Compound & Space group & Case & Method & Remark & Result & experimental value \\
\hline
Ru2 W1 & #2 & - & HSE06 & without LO-TO splitting & ω_max(Γ) 247 cm^-1 & - \\
As1 Nb1 P1 & #2 & - & LC-ωPBE & - & V/N 16.3 Å^3/atom & - \\
Hf2 S2 Se3 Te1 V1 & #8 & - & HISS & - & theoretical energy band gap 0.00 eV & - \\
S3 Zr1 & #11 & -3.6% biaxial strain in the (001) plane & r2SCAN+D3(BJ) & - & E_strain 28.02 meV per atom; mean in-plane normal stress in the tension-positive convention -6.275 GPa & - \\
alpha-Bi2SeO5 & Aem2 & +1.5% biaxial strain in the (001) plane & rVV10 & without LO-TO splitting & ω_max(Γ) 741 cm^-1 & - \\
Hf2 Ir1 Mn3 & #166 & - & HSE06 & not the ground state & formation energy -0.30 eV/atom & - \\
Cs2AgBiCl6 double perovskite & - & -2.4% biaxial strain in the (001) plane, other dimensions held & PBEsol & - & theoretical min. direct gap 2.610 eV & - \\
O3 Sr1 Ti1 & #161 & - & DD-RSH-CAM & - & theoretical min. direct gap 4.717 eV & O3 Sr1 Ti1 (cubic perovskite): smallest direct gap = 3.75 eV (298 K, Gamma-Gamma) \\
Pb5S4Se & R-3m & - & HSE06 & - & V/N 27.1 Å^3/atom & - \\
ordered K0.5Rb1.5PdH2 & #38 & -2.4% uniaxial strain along [010], other dimensions held & HSE06 & without LO-TO splitting & ω_max(Γ) 1646 cm^-1 & - \\
Mg2 O3 Sr1 & #71 & - & r2SCAN & - & incompressibility 125 GPa & - \\
Bi1 Br6 K2 Li1 & #146 & - & HISS & - & electron effective mass 0.70 m_0 & - \\
B2PAs & P-4m2 & at 8 GPa & r2SCAN & - & static dielectric constant 9.1 & - \\
Hg3 Se1 Te5 Zn3 & #25 & - & Stillinger-Weber (force field) & - & incompressibility 49 GPa & - \\
V4CrMn & P4/mmm & - & PBEsol & - & average DOS within approximately ±0.2 eV of the Fermi level 0.839 states/eV per atom & - \\
In2Al2P3As & R3m & - & r2SCAN & - & V/N 23.7 Å^3/atom & - \\